We ran hybrid DFT (HSE06) on N incorporated on the O sublattice next to Nb incorporated on the Hf sublattice in monoclinic HfO2 (charge -1, spin 1/2, on the O site with 4 Hf at a mean 2.20 Å, about C1 symmetry, nucleus: O with 2 Hf at 2.03 to 2.12 Å and 1 Nb at 2.10 Å, 2.1 Å from the atom with the most spin) and found that its isotropic ¹⁷O hyperfine coupling a is 3.76 MHz, its axial ¹⁷O hyperfine coupling b (A∥ = a + 2b) is -2.94 MHz, its net spin on the atom (in its Voronoi cell) is 0.030 electrons and its net p spin on the atom (in its PAW sphere) is 0.004 electrons.